Simulation summary

YRhO3 in Pnma, (010) surface / r2SCAN+rVV10 (remark: may be polar) / E_surf 2.4 J/m²
Ti3Nb13 in Amm2, No. 38, (100) face / r2SCAN meta-GGA / E_surf 2.2 J/m²
Ba15SnO4F24 in Cm, No. 8, (20-3) face / r2SCAN meta-GGA / E_surf 0.4 J/m²
Co2TaGa in Fm-3m, No. 225, (331) face / r2SCAN meta-GGA / E_surf 2.8 J/m²
Y2RhGa3 in Cm, No. 8, (20-1) face / r2SCAN+rVV10 / E_surf 1.2 J/m²
CdAlAsSe in R3m, No. 160, (11-20) face / r2SCAN+rVV10 / E_surf 0.2 J/m²
Ba4Cu2Sc2O9 in Fmmm, No. 69, (110) face / r2SCAN meta-GGA / E_surf 1.0 J/m²
Zr5Pt3 in P6_3/mcm, No. 193, (0001) face / r2SCAN meta-GGA / E_surf 1.7 J/m²
ZrNbGa in I4/mmm, No. 139, (001) face / r2SCAN meta-GGA / E_surf 1.6 J/m²
Sr3Ga4O9 in R32, No. 155, (10-14) face / r2SCAN meta-GGA (remark: perhaps lowered by a distortion) / E_surf 0.8 J/m²
Ba3Ag4Sn4 in Immm, No. 71, (001) face / r2SCAN meta-GGA / E_surf 0.6 J/m²
lanthanum yttrium oxide in Ibca, No. 73, (101) face / r2SCAN meta-GGA / E_surf 1.1 J/m²
Zn2ScSbO6 in R3, (11-20) surface / r2SCAN meta-GGA / E_surf 1.5 J/m²
SrGaSnH in P3m1, No. 156, (11-20) face / r2SCAN+rVV10 / E_surf 0.9 J/m²
C6Te2F12 in P2_1/c, No. 14, (11-1) face / r2SCAN+rVV10 / E_surf 0.1 J/m²
nickel in Fm-3m, No. 225, (110) face / r2SCAN meta-GGA / E_surf 2.5 J/m²; vs measured: Ni (Fm-3m): mean surface energy = 1.9 J/m² (solid-vapour, near melting point)
Ag2ZnSnS4 in I-42m, (110) surface / r2SCAN meta-GGA / E_surf 0.5 J/m²
BaSr2MgSi2O8 in P-3m1, (0001) surface / r2SCAN meta-GGA / E_surf 1.1 J/m²
K4BaI6 in R-3c, No. 167, (10-11) face / r2SCAN+rVV10 (remark: perhaps lowered by a distortion) / E_surf 0.2 J/m²
Zn2OS in I-42d, No. 122, (110) face / r2SCAN+rVV10 / E_surf 0.9 J/m²
ordered Sr1.25Ca0.75Si in Pm, No. 6, (010) face / r2SCAN meta-GGA / E_surf 0.8 J/m²
CaMg12Cd3Te16 in I-43m, No. 217, (110) face / r2SCAN meta-GGA / E_surf 0.3 J/m²
V2WOs in Fm-3m, No. 225, (311) face / r2SCAN meta-GGA / E_surf 3.6 J/m²
Bi3VO7 in P-1, No. 2, (001) face / r2SCAN meta-GGA / E_surf 0.3 J/m²
Ca4Ta2O9 in P-3c1, (0001) surface / r2SCAN meta-GGA / E_surf 0.9 J/m²
GdCdIn2 in Cmcm, No. 63, (010) face / r2SCAN meta-GGA / E_surf 0.8 J/m²
potassium strontium vanadate in Pnma, No. 62, (101) face / r2SCAN meta-GGA / E_surf 0.6 J/m²
Er2B4C in Immm, No. 71, (103) face / r2SCAN meta-GGA / E_surf 2.1 J/m²
Pr2Sn3Bi in Amm2, (113) surface / r2SCAN meta-GGA / E_surf 0.7 J/m²
C6O3N6 in P2_1, No. 4, (010) face / r2SCAN+rVV10 / E_surf 0.2 J/m²
Ca5Ni2Sb in I4/mcm, No. 140, (105) face, without spin polarization / DFT (PBEsol) / E_surf 0.8 J/m²
CaTaO2N in Pna21, (010) surface / r2SCAN meta-GGA / E_surf 1.4 J/m²